Calculated properties

harmonic transition-state theory on RPBE//rev-vdW-DF2 gives detachment of CH₂CHCH₂ from surface-bound Rh(CH₂CHCH₂), with both CH₂CHCH₂ and Rh staying adsorbed, on Rh(211) (remark: no saddle was found on the path) a log10(k_1/s⁻¹), forward step, T = 200 °C of 13.0, a log10(k_1/s⁻¹), forward step, T = 300 °C of 13.1, a log10(k_1/s⁻¹), forward step, T = 400 °C of 13.1 and a base-10 logarithm of the per-site reverse rate constant in s⁻¹ at 300 °C and unit coverages of 11.1.
DFT-r2SCAN predicts that an O atom (bonded to 2 In and 1 Zn; 2.81 Å from the defect) at an O vacancy holding one H (charge -1; as H on metal; the missing O was bonded to 1 In, 1 Ga and 2 Zn; nearest metals Ga at 1.7 Å, Zn at 2.0 Å, Zn at 2.4 Å, In at 3.1 Å and Ga at 3.2 Å) in InGaZnO₄ (amorphous) (remark: not checked against measurements; a learned potential made the glass; it may ionize in a larger cell; metals trap two of the electrons, and in HSE06 such forms are almost never as stable as charge +1; without the cell's charged background, about 0.2 eV higher per unit of positive charge; with the core hole its sign may differ) has an O 1s binding energy shift in the initial-state approximation, relative to the O mean in the pristine film of -0.90 eV and an initial-state contribution to the O 1s binding energy shift, referenced to the same atom with no defect present of 0.16 eV.
r2SCAN with HSE06 band edges gives an As dopant on a Zr site in TiZrPb₂O₆ (space group R3m) (using elemental reference phases for the atomic chemical potentials) (remark: not checked against measurements) a formation energy with the Fermi level at midgap of 7.39 eV and an equilibrium charge state for a mid-gap Fermi level of 1 e.
CCSD(T) with measured sublimation enthalpies and rev-vdW-DF2's formation energy of the solid gives the reaction 3 Ni(CH2CHCH2)2(g) + H2(g) + SiH4(g) → Ni3Si(s) + 6 CH3CHCH2(g) a Δ_rH(298 K) of -6.30 eV.